NaCl-type gadolinium(III) nitride (001) surface, 7.3 Å thick film
functional: PET-OMat-S (machine-learned potential)
surface energy: 0.82 J m-2

gudmundite (FeSbS), (010) face, 11.7 Å thick film
functional: LDA
remark: doubtful: it includes the strain energy of another functional's geometry
surface energy: 1.55 J m-2

TaNb₃N₄ (112̄0) surface [P6̄m2], 4.4 Å thick film
functional: GGA-PBEsol
surface energy: 2.83 J m-2

Ga3Al2As5 [Imm2], (100) surface, 6.1 Å film
functional: PET-OMAD-S+D3(BJ) (machine-learned potential)
surface energy: 1.00 J m-2

LiScO2 [P41212], (001) surface, 9.9 Å film
functional: rigid-ion Morse (force field)
surface energy: 1.32 J m-2

Mg₂CdZn₃O₆ (101̄0) surface [P31m], 5.0 Å thick film
functional: r²SCAN
surface energy: 1.33 J m-2

silver bismuth sulphide (AgBiS₂) [R3̄m], (112̄0) face, 8.3 Å thick film
functional: GGA-PBE
remark: doubtful: it includes the strain energy of another functional's geometry
surface energy: 0.25 J m-2

pyrite-type silicon diphosphide (001) surface, 11.4 Å thick film
functional: GGA-PBE
remark: doubtful: it includes the strain energy of another functional's geometry
surface energy: 0.48 J m-2